Simulation summary

LDA on r2SCAN+rVV10 geometries run on theta-Al2O3 (100) slab model (space group C2/m, 6 cation layers, no substrate), Miller indices referred to a 11.8 × 2.9 × 5.6 Å cell, 2×1 surface cell, 3 H2O adsorbed per 33 Å² cell on each surface (remark: not checked against measurements; some molecules are loosely bound and turn easily; sensitive to the arrangement of H) finished: magnitude of the vacuum-level offset between the two faces = 0.00 eV